Calculated properties

formula, symmetry, functional, interband ε2 (0.5 eV), interband ε2 (0.75 eV), interband ε2 (1 eV), interband ε2 (1.25 eV), interband ε2 (1.5 eV), interband ε2 (2 eV)
cubic Ag2 Se1, Fm3̄m, r²SCAN, 7.8, 6.8, 7.1, 9.7, 12, 7.0